Computed values

Si2GeSn in Fmm2, orthorhombic (under uniaxial strain of +1% in the [001] direction) was studied in r²SCAN, where its longest distance from Ge to its first shell of neighbours equals 2.598 Å and its mean transverse strain equals -0.281 %.